Computed values

Compound, System, Theory, C-H distance (reacting bond in the first reactant) [Å], C-H Mayer bond order (reacting bond in the first reactant), Hirshfeld charge on the Pt in the first reactant [e], Hirshfeld charge on the C at the reaction site in the first reactant [e]
the gas-phase abstraction Pt(CH3)2(cod) + H → Pt(CH2)(CH3)(cod) + H2, "cod: 1,5-cyclooctadiene", ωB97X-D3(BJ), 1.10, 0.96, 0.36, -0.27